Simulation summary

cubic perovskite BTO by M08-SO → median of the optical transition energies 11.93 eV
LiCu₃ZrTe₄ (P4̄3m), [001], [110] shear strain component = +3.6% by LDA → median of the optical transition energies 3.656 eV
Mg₂AsN₃ (Cmc2₁), [100], [001] shear strain component = +2.25% by HSE06+BSE → median of the optical transition energies 7.799 eV
BaCaMg4As4 (Cmmm) by r2SCAN → median of the optical transition energies 3.912 eV
zircon scandium vanadate, uniaxial strain ∥ [001]: -2.4% by r2SCAN → median of the optical transition energies 6.915 eV, energy difference ΔE with respect to the unstrained lattice 5.975 meV/atom, σ_uniaxial (tensile > 0) -6.735 GPa
CsTaSb₂O₈ (C2/m) by TASK → median of the optical transition energies 9.428 eV
RbICl₆ (R3̄m) by HLE16 → median of the optical transition energies 3.946 eV
ordered Al₀.₇₅Ga₀.₂₅O (C2), +2% biaxial (001) strain at constant perpendicular cell length by r2SCAN → median of the optical transition energies 7.173 eV, energy difference ΔE with respect to the unstrained lattice 9.625 meV/atom, ⟨σ∥⟩ (tension positive) 6.006 GPa
LaScAl2O6 (P-3m1) by PBEsol → median of the optical transition energies 8.723 eV
NaCd₂InS₄ (Fmm2) by r2SCAN → median of the optical transition energies 6.230 eV
SNF (P4̄2₁c), under 2 GPa pressure by rev-vdW-DF2 → median of the optical transition energies 7.697 eV
orthorhombic silicon disulfide by r2SCAN+D3(BJ) → median of the optical transition energies 7.808 eV